Task: estimate the r²SCAN ΔSCF on HSE06 geometries result for a Si atom (bonded to 1 F at 1.60 Å, 1 O at 1.64 Å and 2 Si at 2.35 to 2.37 Å; bonded to the added F; 2.7 Å into the Si from the interface) at a regular Si-Si bond with added 2 F (charge 0; 1.1 Å into the Si from the interface) in a stack of SiO2 on Si(001) (model 2) (remark: atoms' shifts narrowly missed their lab check; one small model of the interface; the frozen core made Si's shifts 12% too large in test molecules).
Answer: Si 2p core-level shift relative to the mean binding energy inside defect-free Si 2.03 eV